At the r2SCAN+rVV10 level, a substitutional As impurity at the Te site (next to 3 W) in WMoTe4 (P-6m2) (1 in 16) shows a calculated largest energy gap near the Fermi level of 0.462 eV and a calculated energy gap between occupied and unoccupied states of 0.000 eV. According to HSE06@PBE, a (11-20) slab of Ca2SbCl (P3m1) (4.6 Å film) has a calculated smallest direct gap of 2.204 eV. At the DFT (PBE) level, the (010) surface of Pt3Ge (C2/m) (11.7 Å film) shows a density of states within about 0.2 eV of the Fermi energy of 0.615 states/eV per atom. At the PBE+D3(BJ) level, a sheet of ZrSnS2Se2 (Pm) (1 layer) shows a formation enthalpy of -0.84 eV atom⁻¹.